First-principles data

Y8RuZn2 in C2/m; DFT (r2SCAN); incompressibility: 55 GPa
TlCeO(PO4) in C2/c, #15; DFT (r2SCAN); n(Tl 6s) per atom summed over filled states: 1.9; thallium 6s band centre (filled states only, valence band top at zero): -2.40 eV; n(Tl 6p) per atom summed over filled states: 0.5; thallium 6p band centre (filled states only, valence band top at zero): -2.77 eV; n(Ce 5d) per atom summed over filled states: 1.4; cerium 5d band centre (filled states only, valence band top at zero): -3.51 eV